DFT (r2SCAN) gives TaSiLaOxNy glass (Ta:Si:La = 44:36:20, O:N = 60:40) (remark: a learned potential made the glass) a computed energy gap including band tails of 2.64 eV.